Computed values

Crystal & Space group & Theory & Result \\
\hline
AgCa$_{2}$O$_{3}$ & C2/m, no. 12 & HSE06 & highest Ag on-site moment magnitude within atom-centered spheres 0.34 μ_B; highest O on-site moment magnitude within atom-centered spheres 0.12 μ_B \\
Cu$_{2}$Mn$_{3}$TiP$_{6}$O$_{24}$ & P1, no. 1 & HSE06 & highest Mn on-site moment magnitude within atom-centered spheres 3.29 μ_B; highest Cu on-site moment magnitude within atom-centered spheres 0.81 μ_B \\